Computed values

r²SCAN gives In2CuCoNi2 (P3m1, #156) (ε_biax = -1.5% in the (0001) plane) a magnetic moment of 0.3 μB per atom.
PET-MAD-S 1.6 (machine-learned potential) gives PdZr (P4/nmm, #129) a minimum optical phonon frequency ω_min at the Γ point (imaginary modes negative) of 93.44 cm-1.